First-principles data

clean (110) surface of GaAs, Cl atom (bonded to Ga of the surface) of the adsorbed product of the step HfCl4 → HfCl3* + Cl*, 0.74 nm⁻² coverage; HSE06 ΔSCF on r2SCAN+rVV10 geometries (remark: its lab check passed, but had no case like this; the product may have lower forms); core-level Cl 2p3/2 binding energy (from the vacuum level of the adsorbate-free surface, calibrated to one measured line): 202.82 eV
sinoite (disilicon dinitride oxide), V_O, total magnetization (μB): 1 for q = +1, 0 for q = 0; HISS (remark: one charge is never the lowest (negative U); such values missed their lab check); relaxation energy (charge +1, from the geometry of charge 0): 1.59 eV; Huang Rhys factor (charge +1, from the geometry of charge 0): 42; effective phonon energy (charge +1, along the +1/0 configuration coordinate): 34 meV; relaxation energy (charge 0, from the geometry of charge +1): 2.01 eV; Huang Rhys factor (charge 0, from the geometry of charge +1): 39; effective phonon energy (charge 0, along the +1/0 configuration coordinate): 47 meV